Simulation summary

With r2SCAN+rVV10, we obtain for TlCuThSe3 [Cmcm] (remark: without LO-TO splitting) a maximum zone-center phonon frequency (no LO-TO splitting) of 210 cm^-1. Calculations on Tl2SnF6 [P-3m1] with r²SCAN yield a V/N of 16.9 Å^3/atom. With r²SCAN, we obtain for HfPdAu₂ [Pmn2₁, #31] a ρ of 16.46 g/cm³, an energy relative to competing phases of 8 meV/atom, a cohesive energy (E_coh) of 4.97 eV atom⁻¹ and a N(E_F) of 0.36 per eV per atom. With r2SCAN+rVV10, we obtain for CsRbCl2 [Fm-3m] a heat of formation of -2.30 eV atom⁻¹.